DFT results

We ran PBE0-D3(BJ) on r2SCAN+rVV10 geometries on the reaction B-C + H2 → B-H + H-C of one molecule with one B-C bond in non-crystalline SiBCN with 8 atom % H (represented by Si28B24N54C8H10) (for the bond with the lowest-energy transition state found) (remark: barely checked against measurements; the glass is a bond-switching model; this glass's gap and easiest reactions may be those of defects; probably about 0.2 eV too low, to judge by coupled cluster on molecules) and found that its activation barrier (from the molecule's lowest state beside the bond) is 0.47 eV.
When the reaction Ru(dmbd)(CO)3 → Ru(dmbd)(CO)2* + CO* (Ru(dmbd)(CO)3 = tricarbonyl(2,3-dimethylbutadiene)ruthenium) at a full inhibitor layer of 3-hexyne (bound by hexyne → C6H9* + ½ H2; 3.2 per nm²) on clean (0001) facet of Ru (supercell area 1.57 nm², p_gas = 10 Pa) is calculated with transition-state theory on rev-vdW-DF2//r2SCAN+rVV10 (remark: not checked against measurements; with estimated vibrations), the log10 of the net rate per site in s⁻¹, ignoring competing reactions (150 °C) is -22.4, the log10 of the net rate per site in s⁻¹, ignoring competing reactions (250 °C) is -18.7 and the log10 of the net rate per site in s⁻¹, ignoring competing reactions (350 °C) is -16.1.